We ran MEAM (force field) on Pt5Ni4 (C2/m, no. 12) and found that its Hill shear modulus is 71.21 GPa, its Young's modulus (Voigt–Reuss–Hill average) is 194.3 GPa, its Poisson's ratio (Voigt–Reuss–Hill average) is 0.364, its longitudinal acoustic velocity (polycrystalline average) is 4.460 km/s, its aggregate shear-wave velocity VS is 2.059 km/s and its θD from the mean sound velocity is 291.5 K.
When the (110) surface of CePdIn4 (Cmcm) (4.4 Å film) is calculated with DFT (PBEsol), the net magnetization is 0.18 μB per atom.
When PtVMoSe6 (Cm, no. 8) is calculated with vdW-DF-cx, the near-Fermi-level density of states (DOS, window half-width ≈ 0.2 eV) is 0.316 states/eV per atom.
When a (001)-oriented surface of Co2Ni (I41/amd, no. 141) (10.3 Å thick film) is calculated with r²SCAN+rVV10, the net magnetization is 1.47 μB per atom.